DFT results

Crystal & Space group & System & Theory & Remark & Result \\
\hline
O/Nb(110) with 13.0 O atoms nm⁻² adsorbed on the originally clean surface & - & 0.92 nm^2 surface supercell & r²SCAN+rVV10 & from a provisional projection & average ICOHP of the O-Nb bonds for added O coordinated to 3 Nb -4.33 eV; ICOBI bond index of the O–Nb bonds, averaged over added O with Nb coordination number 3 0.57 \\
Ru(0001), with a quarter layer of O in hcp hollows (2×2) & - & band of the antisymmetric Ru-O stretch of O bonded to C and three Ru (one mode per cell) at the reacting site after the step MeOH → OMe* + H* (MeOH dissociates at a bond to H), 1.0 nm² cell & GGA-PBEsol & such values missed their lab check in r2SCAN+rVV10; the product may have lower forms & harmonic vibrational frequency 362 cm-1 \\
Ga vacancy near the pseudomorphic Al0.5Ga0.5N/GaN(0001) interface & - & 6.2 Å deep in GaN from interface 1, the Ga-polar (0001) face of GaN in contact with Al0.5Ga0.5N, 4-fold N coordinated & r²SCAN & one site in one model; a broken-symmetry spin state; the same calculation in HSE06 missed its lab check & disproportionation energy U_eff for 2 D^q → D^(q+1) + D^(q−1), q = 0 0.89 eV \\
wurtzite ZnO (0001) slab model (space group P63mc, 6 cation layers, no substrate) & - & 2×2 slab, positive and negative faces covered with OH⁻ and H⁺, respectively, at 4 per 36 Å² each & r²SCAN+rVV10 & not checked against measurements; without spin, though a triplet is lower in r2SCAN+rVV10 & distance between cation planes 1 and 2, counting from the positively polarised side 2.830 angstrom; distance between cation planes 2 and 3, counting from the positively polarised side 2.650 angstrom; distance between cation planes 3 and 4, counting from the positively polarised side 2.611 angstrom; distance between cation planes 4 and 5, counting from the positively polarised side 2.608 angstrom; distance between cation planes 5 and 6, counting from the positively polarised side 2.604 angstrom \\
Sn at an Zr site in a-Ru50Zr50 & - & averaged over the different sites & RPBE on r²SCAN geometries & not checked against measurements; a learned potential made the glass; only 1 site gave a value; sites were chosen for an easy hop of the host's atom & vacancy binding energy, Eb, with a neighbouring Zr vacancy (positive if attractive) 0.19 eV; vacancy-mediated migration barrier into an adjacent Zr vacancy 0.29 eV \\
2×1-reconstructed Ge(100) slab with both atoms of every dimer singly H-terminated & - & surface Ge atom (bonded to 3 Ge, and to Si of the adsorbate; 0.1 Å above the adsorbate-free surface's top heavy atom) beside the adsorbed product of the step Ge-H* + SiH(NMe2)3 → Ge-SiH(NMe2)2* + HNMe2, coverage 0.78 × 10¹⁴ cm⁻² & r²SCAN ΔSCF on r²SCAN+rVV10 geometries & its lab check passed, but had no case like this; a 3p hole stands in for the 3d one; the product may have lower forms & Ge 3d5/2 binding energy (referenced to the vacuum level of the adsorbate-free surface, calibrated to one measured line) 33.52 eV; EB(Ge 3d5/2) − EB(substrate Ge 3d5/2) -0.14 eV; ΔBE_initial(Ge 3d5/2) vs. substrate peak -0.22 eV; final-state (screening) contribution to the Ge 3d5/2 binding energy shift from the substrate line 0.08 eV \\
SiC & P63mc & interstitial B at the C core of the basal 90° Shockley partial, 4H polytype, Burgers vector 1/3⟨1-100⟩, line along ⟨11-20⟩, glide plane (0001), core structure: glide set, with the single-period reconstruction, one defect per 12.3 Å of line & r²SCAN & this method missed its lab check in Si; the clean core has a lower form, which was corrected for & dislocation binding energy with the Fermi level at the middle of the band gap, positive if attractive, defect charge +1 in the bulk and -1 at the dislocation core 5.29 eV; binding energy to the dislocation in charge state +1 (positive = attractive) 4.84 eV; binding energy to the dislocation in charge state 0 (positive = attractive) 6.21 eV; binding energy to the dislocation in charge state -1 (positive = attractive) 7.00 eV \\
amorphous In-Zn oxide (In:Zn = 1:3) & - & H on metal at an O vacancy holding two H (charge +2) & HSE06 on r²SCAN geometries & such values missed their lab check, which had only other elements; a learned potential made the glass & avg. absolute ²H QCC (C_Q, 7 sites) 0.049 MHz; unsigned quadrupolar coupling C_Q of the ²H nucleus, lowest value among 7 sites 0.039 MHz; ²H nuclear quadrupole coupling constant C_Q (absolute value, maximum over 7 sites) 0.069 MHz; 1σ scatter of absolute ²H C_Q values over 7 sites 0.010 MHz \\
glassy CaMgSi2O6 & - & reaction Mg-O + NH3 → Mg-NH2 + H-O of one molecule with one Mg-O bond, at one 2.01 Å bond picked for a low transition state, with the attacked Mg bonded to 4 O, and the leaving O to 1 Si, 2 Mg and 1 Ca at angles of 87°, 113° and 126° to the bond & r²SCAN+rVV10 & a learned potential made the glass; other bonds change too; rough, as the saddle's unstable mode wasn't resolved & ZPE correction to the TS energy (relative to the gas-phase molecule and the empty glass) 0.06 eV \\
c-silicon & - & pair made of substitutional sulfur and substitutional selenium, ground-state configuration in each charge state & HSE & a charge isn't stable at this strain & defect level (+1/0) above Ev with +2% biaxial strain in the (001) plane, in the energetically preferred orientation 0.815 eV \\
SiO2 on Si3N4 & - & Si atom (bonded to 4 N at 1.70 to 1.75 Å; 2.8 Å from the defect's centre; 6.2 Å into the amorphous Si3N4 from the other interface) at interstitial Si (charge +2; 6.8 Å into the amorphous Si3N4 from the interface) in a stack & PBEsol ΔSCF on HSE06 geometries & atoms' shifts narrowly missed their lab check; one small model of the interface; includes a wider rearrangement of the stack; a bond of the stack has broken; the frozen core made Si's shifts 12% too large in test molecules; not converged with the cell's size & Si 2p BE shift (reference: mean peak position inside the amorphous Si3N4, defect absent) 0.30 eV; initial-state contribution to the Si 2p core-level shift relative to the mean line position inside defect-free amorphous Si3N4 0.29 eV \\
hexacoordinate site on the (100) face of ScF3 & - & ligand transfer F* + BCl3 → Cl* + BFCl2, which hands Cl to a top Sc atom (originally bonded to 6 F), 1.62 nm^2 surface supercell & ωB97M-V//r²SCAN+rVV10 & not checked against measurements & E_ads before reaction (negative = bound) -1.29 eV; reaction energy from the separated reactants to the separated products -0.63 eV; energy of the adsorbed product state with respect to the separated reactants -2.01 eV; desorption energy of the product molecule 1.39 eV \\